Q: What does DD-r2SCAN give for Ir replacing Zr in monoclinic ZrO2 (space group P21/c) (net spin 1 μB at charge 0 and 0 μB at charge -1) (remark: the host also self-traps holes; such values missed their lab check)?
A: The emission FWHM at 0 K for hole capture in charge state -1 is 0.52 eV.

Task: estimate the r2SCAN+rVV10 on rev-vdW-DF2 geometries result for an ordered monolayer of the carboxylic acid C8H8O2 (R-COOH → RCOO* + H*, R = benzyl, H* on a surface anion) on bare GaN(10-10) (3.04 molecules per nm², 1 per cell) (remark: not checked against measurements).
Answer: ΔE_rxn per molecule (vs uncoated surface + gas, negative if favourable) -4.19 eV

Q: What does rev-vdW-DF2//r2SCAN+rVV10 give for the etch step SF4(g) → F (on 2 In) + SF3 (on 1 O) (SF4 breaking its S-F bond) on clean bixbyite-type In2O3(111) (1.78 nm² cell) (remark: not checked against measurements)?
A: The adsorption energy E_ads before reaction (negative = exothermic) is -0.59 eV and the energy of the product state with respect to the non-interacting reactants is -1.70 eV.

Q: What does DFT-PBEsol give for W replacing Al in wurtzite AlN (charge +2, 1 unpaired electron) (remark: from a small supercell, whose images affect the defect strongly)?
A: The W–N interatomic distance (2 closest N neighbours) is 1.91 Å, the W–N distance (3rd nearest N atom) is 1.95 Å and the distance between W and its 4th closest N neighbour is 1.97 Å.

Q: What does DFT-HSE06 give for a Si–H defect pair (Si_Ga–H_i) in ZB GaAs (charge +1, spin 1/2, about C3v symmetry, nucleus: As with 4 Ga at 2.43 to 2.46 Å, 3.66 Å from the atom with the most spin, mean of 3 alike) (remark: this charge is never the stable one)?
A: The ⁷⁵As nuclear quadrupole coupling constant is -7.43 MHz, the asymmetry of the EFG tensor is 0.22, the site spin magnetisation (Voronoi-cell integration) is 0.021 electrons, the N_s↑ − N_s↓ in the atom's PAW sphere is 0.002 electrons, the site-projected net spin of p character (PAW sphere) is 0.009 electrons and the d-projected spin magnetization within the atom's PAW sphere is 0.001 electrons.

Task: estimate the r2SCAN+rVV10//rev-vdW-DF2 result for HCOOH* + F* → HCOO* + HF* over Ru(0001) at an F precoverage of 11.8 per nm² (1.02 nm² cell) (remark: the same calculation in rev-vdW-DF2 missed its lab check on clean surfaces' barriers; an adsorbed state may be short-lived; only an estimate, as no saddle converged).
Answer: reverse barrier height, E_b,rev, from products at infinite separation on the surface 1.21 eV

Task: estimate the HSE06 ΔSCF on r2SCAN+rVV10 geometries result for a C atom (bonded to H and 2 C; one of 3 alike) of intact adsorbed HfCp(NMe2)3 on hydroxylated (001) face of monoclinic-phase HfO2 bearing 7.6 bridging OH groups per square nanometer (coverage 0.95 per nm²) (remark: its lab check passed, but had no case like this; partly dissociated, with a bond stretched by over 18%; at best metastable, as a reacted form is lower).
Answer: BE(C 1s) relative to E_vac of the surface prior to adsorption (single-line experimental calibration) 288.50 eV

Task: estimate the PBEsol on r2SCAN geometries result for one impact of a neutral 50 eV Ar atom on β-Si3N4(0001) with 6.0 F per nm² alongside 6.0 NH per nm² (incident along the normal, on a line that passes 0.15 Å from H 0.7 Å above the top and 0.52 Å from N 0.2 Å below the top, slab at 0 K) (remark: not checked against measurements; one trajectory, not a mean).
Answer: residual energy change ΔE (relaxed slab and departed species at rest minus unperturbed slab and free projectile) 5.05 eV

Task: estimate the r2SCAN+rVV10 result for the reaction Zn(C2H5)2(g) → ZnC2H5* + C2H5* (dissociative adsorption) at two atoms of one trimer (bare As and bare As) on clean InAs(111)B-2×2 (1.92 nm² cell).
Answer: d(Zn–As) at the TS (bond formed) 3.23 Å, d(C–As) at the TS (bond formed) 2.38 Å, transition-state interatomic distance of the Zn–C bond broken in the reaction 2.24 Å and lower bound on the magnitude of the imaginary frequency at the transition state 152 1/cm

Q: What does PBEsol on HSE06 geometries give for Os on Si's site in α-quartz SiO2 (space group P3221) (charge -1, spin 3/2, about C2 symmetry, nucleus: O with 2 Si at 1.60 to 1.62 Å, 4.36 Å from the atom with the most spin, mean of 2 alike)?
A: The a_iso(¹⁷O) is -0.64 MHz, the anisotropic part b of the ¹⁷O hyperfine interaction (A∥ = a_iso + 2b) is -0.18 MHz, the ¹⁷O nuclear quadrupole coupling e²Qq/h is -4.71 MHz and the site spin magnetisation (Voronoi-cell integration) is 0.003 electrons.

Q: What does RPBE on r2SCAN geometries give for Ru on Sc's site in ScAl (space group Pm-3m) (remark: not checked against measurements; may not be converged with the cell's size)?
A: The dissolution energy of Ru with elemental bulk Ru and Sc as reference states is 0.36 eV.

Q: What does r2SCAN+rVV10 give for a shorted capacitor of tetragonal (P4mm) PbZr0.5Ti0.5O3 (001) between Cr(001) electrodes (17 cation planes thick, ending in PbO, ordered alloy, bcc Cr strained to fit the film, abrupt single-domain model) (remark: this method missed its lab check; sensitive to spin; a band edge is near the Fermi level in r2SCAN+rVV10, so carriers may spill into the film; includes any change in the interface's bonding)?
A: The effective screening length λ_eff is -0.011 Å.

Task: estimate the rev-vdW-DF2 on r2SCAN+rVV10 geometries result for one triplet O2 molecule in non-crystalline GeSe2 (at one cell's bottleneck, in a ring of 10 Ge and 10 Se atoms, centred 2.5 Å from the nearest atom of the undisturbed glass, closest contact O to Se 2.89 Å) (remark: not checked against measurements; a learned potential made the glass; the search can miss sites where the gas takes an electron or reacts; the top is approximate, as no saddle converged).
Answer: permeation activation energy E_P (maximum along the most favorable pathway through the glass, measured from the free gas) 0.20 eV and bottleneck energy of the easiest diffusion path through the glass, relative to the most stable site 0.43 eV

Task: estimate the RPBE result for diffusion of carbon along a Σ7 (321)[-111] symmetrical tilt grain boundary in face-centered cubic iridium (remark: the same calculation in r2SCAN missed its lab check).
Answer: E(substitutional C) − E(most stable C state there) 0.80 eV and energy of interstitial C above the most favourable C configuration there 0.00 eV

Task: estimate the LC-ωPBE-D3(BJ)/SMD//B3LYP-D4 result for the aqueous cleavage of the Si-O bond of Si(OH)2F-OSi(OH)3 (a cluster model of SiO2) by HF (1 further explicit water, etchant at 1 mol/L, associative path) (remark: this method missed its lab check; in ωB97M-V/SMD it lies below a neighboring minimum, so is no barrier from that side).
Answer: G_rel of the 2nd TS (H transfer, 25 °C, reference: reactants at infinite separation) 28.3 kJ/mol

Task: estimate the DFT-r2SCAN result for Ti substituting for Al at the coincidence interface of Al-terminated θ-CuAl2(001) with TiN(001) (one solute atom per 0.72 nm², matched at 1:4 surface cells, rotated by 0°, TiN strained by 0.3% and 0.3%) (remark: not checked against measurements; an idealized interface, with no sites tried inside the TiN).
Answer: ΔE_FS of a substitutional solute, bulk CuAl2 site to CuAl2 fracture surface (negative if bound) 0.15 eV

Task: estimate the rev-vdW-DF2 result for AlH(CH3)Cl* → AlH(CH3)* + Cl* on η2-CuAl(001) (Al/Cu-terminated, axis convention b < c < a).
Answer: Al-Cl bond length in the transition state (breaking bond) 3.20 Å, imaginary frequency of the transition state (magnitude, rigid slab) 50 1/cm, net adsorbate charge at the transition state from Bader analysis -0.65 e and E_ZPE(TS) − E_ZPE(IS) -0.03 eV

Task: estimate the rev-vdW-DF2 result for an ordered monolayer of the carboxylic acid C13H10O2 (R-COOH → RCOO* + ½ H2, R = biphenyl-4-yl) on clean RuAl(110) (3.19 molecules per nm², 2 per cell) (remark: r2SCAN+rVV10's magnetism here may be an artefact).
Answer: mean number of adsorbate–substrate bonds 2.5 per molecule, avg. bond length, adsorbate O to substrate Al 1.90 Å and avg. bond length, adsorbate O to substrate Ru 2.17 Å

Task: estimate the LAK on r2SCAN geometries result for an In atom (bonded to 5 O; 2.88 Å from the defect) at an O vacancy holding two H (charge +2; as one H on metal and a hydroxyl; the missing O was bonded to 4 In; nearest metals In at 1.9 Å, In at 2.0 Å, In at 2.4 Å, In at 2.6 Å and In at 3.3 Å) in a-InZnO (In:Zn = 2:1) (remark: such values missed their lab check, which had only other elements; a learned potential made the glass; includes a lasting rearrangement of the glass; the sign means little, as η is near 1).
Answer: C_Q (e²qQ/h) of ¹¹⁵In 100 MHz

Q: What does rev-vdW-DF2 give for an ordered monolayer of the carboxylic acid C5H10O2 (R-COOH → RCOO* + ½ H2, R = butyl) on clean niobium (110) surface (3.72 molecules per nm², 2 per cell) (remark: this kind of calculation missed its lab check; such tilts were far too large; a carboxylate has bent over, and binds through its carbon too)?
A: The tail tilt ⟨θ⟩ from the surface normal is 54 °.

Q: What does ωB97X-D3(BJ) give for the transition state of the gas-phase protolysis InCp + HCl → InCl + CpH (singlet path)?
A: The d(In–C) of the breaking bond is 2.66 Å, the In-C Mayer bond order (breaking bond) is 0.79, the d(H–Cl) of the breaking bond is 1.42 Å, the H-Cl Mayer bond order (breaking bond) is 0.66, the incipient In–Cl bond distance is 2.85 Å and the Mayer bond order of the incipient In···Cl bond is 0.32.

Task: estimate the DFT-HSE06 result for a Zr–H defect pair (Zr_Al–H_i) in sapphire (Al2O3) (charge -1, spin 1/2, about C1 symmetry, nucleus: O with 3 Al at 1.81 to 1.90 Å and 1 Zr at 2.11 Å, 2.11 Å from the atom with the most spin).
Answer: a_iso(¹⁷O) 2.27 MHz, anisotropic part b of the ¹⁷O hyperfine interaction (A∥ = a_iso + 2b) -5.31 MHz, ¹⁷O nuclear quadrupole coupling e²Qq/h 2.53 MHz, asymmetry of the EFG tensor 0.75, site spin magnetisation (Voronoi-cell integration) 0.058 electrons and site-projected net spin of p character (PAW sphere) 0.013 electrons

Task: estimate the r2SCAN+rVV10 result for a surface O atom (bonded to 2 H and 2 La; donating an H bond to F, donating an H bond to O; 0.1 Å above the adsorbate-free surface's top heavy atom) beside reacted HF (split into F (on La) and H (on O)) on hydroxylated (0001) slab of hexagonal La2O3 (OH coverage: 10.0 nm⁻²) (coverage 0.83 per nm²) (remark: one of several forms of this termination; the surface is metastable, as it has a lower form; other products may be lower).
Answer: d(O–H) 1.00 Å, shortest O–La bond length 2.59 Å, longest O-La bond distance 2.82 Å, H···O distance of the donated hydrogen bond 1.65 Å and H···F distance of the donated hydrogen bond 1.57 Å

Q: What does DFT-HSE06 give for a S–O defect pair (S_O–O_i) in beta-Ga2O3 (in its lowest form at each charge) (remark: the pair may not be bound; its two charges lie on unlike sites or axes; not checked against measurements)?
A: The charge-state transition level (2−/0) referenced to the VBM is 4.08 eV, the shift per unit pressure of the (0/-2) defect level measured from the valence band edge, E_T − E_V is 36 meV/GPa and the shift per unit pressure of the (0/-2) trap depth measured from the conduction band edge, E_C − E_T is 10 meV/GPa.

Task: estimate the DFT-r2SCAN result for an O atom (bonded to 2 Ga and 1 Zn; 2.64 Å from the defect) at an O vacancy holding two H (charge 0; as two H on metals; the missing O was bonded to 3 Ga; nearest metals Ga at 1.8 Å, Ga at 2.1 Å, Ga at 2.2 Å, Zn at 3.4 Å and Ga at 3.5 Å) in amorphous Ga-Zn oxide (Ga:Zn = 2:1) (remark: such values missed their lab check; a learned potential made the glass).
Answer: nuclear quadrupole coupling constant C_Q of ¹⁷O -5.22 MHz and asymmetry η_Q of the quadrupole coupling tensor 0.79

Q: What does PBEsol on HSE06 geometries give for an O vacancy with added H (charge -1; 2.1 Å into the amorphous Si4O5N2 from the interface; nearest its centre are Si at 0.6 Å, O at 1.5 Å and O at 1.5 Å) in a stack of Si4O5N2 on Si(001) (remark: atoms' shifts narrowly missed their lab check; one small model of the interface)?
A: The defect-induced initial-state ΔE_B(O 1s) for one atom at a distance of 4.5 Å from the defect center is -0.11 eV, the defect-induced initial-state ΔE_B(Si 2p) for one atom at a distance of 4.5 Å from the defect center is -0.41 eV, the initial-state ΔBE(Si 2p) due to the defect (single atom, lower ΔBE of 2 site types 4.9 Å from defect center) is -0.54 eV, the initial-state contribution to the defect-induced Si 2p binding-energy shift ΔE_B of an individual atom 4.9 Å from the defect center (algebraically higher of 2 distinct shifts at that distance) is -0.31 eV and the defect-induced initial-state ΔE_B(O 1s) for one atom at a distance of 5.0 Å from the defect center is -0.10 eV.

Q: What does r2SCAN ΔSCF give for a Ga atom (with a share of the trapped electrons; neighbours O at 1.86, 1.94 and 2.00 Å; nearest metal Ga at 2.49 Å; 2.25 Å from the defect) at an O vacancy (charge 0; the missing O was bonded to 3 Ga; nearest metals Ga at 2.2 Å, Ga at 2.3 Å, Ga at 2.3 Å, Zn at 2.8 Å and Ga at 3.1 Å) in amorphous In-Ga-Zn oxide (In:Ga:Zn = 1:4:1) (remark: not checked against measurements; a learned potential made the glass; includes a lasting rearrangement of the glass)?
A: The ΔBE(Ga 2p) relative to the Ga mean in the defect-free film is -0.38 eV.

Task: estimate the HSE06 on r2SCAN geometries result for an O atom (bonded to 2 In and 1 Ga; 3.02 Å from the defect) at an O vacancy holding two H (charge +2; as one H on metal and a hydroxyl; the missing O was bonded to 2 In and 1 Ga; nearest metals Ga at 1.8 Å, In at 2.3 Å, In at 2.9 Å, In at 3.7 Å and Ga at 3.7 Å) in a-InGaO (In:Ga = 1:1) (remark: such values missed their lab check; a learned potential made the glass).
Answer: nuclear quadrupole coupling constant C_Q of ¹⁷O 4.63 MHz

Q: What does DD-RSH-CAM give for Y on Zr's site in HfZrO4 (space group Cmmm) (remark: a lower state may be missing; the carriers may be the host's own; a charge may not be stable; this method missed its lab check)?
A: The charge-state transition level (0/+) referenced to the VBM is 1.01 eV.

Task: estimate the DFT-r2SCAN result for a B–Ge defect pair (B_Si–Ge_Si) in 4H-SiC (space group P63mc) (4H polytype, charge -1, on the Si site with 4 C at 1.89 to 1.90 Å).
Answer: q_Bader(Si) for one atom 3.4 Å from the defect center 2.76 e, average partial charge from Bader analysis of 4 silicon atoms 4.0 Å away from the defect center 2.75 e and q_Bader(Si) for one atom 4.5 Å from the defect center 2.75 e

Task: estimate the DFT-HSE06 result for interstitial F in Zn4SeS3 (space group P-43m) (an ordered alloy).
Answer: minimum F–Zn interatomic distance in charge state +1 1.97 Å

Q: What does a mean-field microkinetic model on rev-vdW-DF2 (worse than guessing on published processes) give for thermal ALD of Ni on Ni(111) from Ni(CH2CHCH2)2, then (CH3)3CNH2 (doses: 10 Pa for 2 s then 100 Pa for 10 s, with 5 s purges) (remark: this model missed its lab check; the model has no sink for the precursor's carbon, so any that stays limits growth; unlimited, CVD-like growth from an endless supply of gas, with solid C favoured)?
A: The net number of Ni atoms deposited per unit area per cycle at 300 °C is 0.15 atoms/nm² and the net number of Ni atoms deposited per unit area per cycle at 400 °C is 0.43 atoms/nm².